Simulation summary

- ZrVSe$_4$ in #7: LDA density of states within about 0.4 eV of the Fermi level 0.396 states/eV per atom, spin polarisation near the Fermi level 71.82 %, largest spin moment on one atom 1.338 μB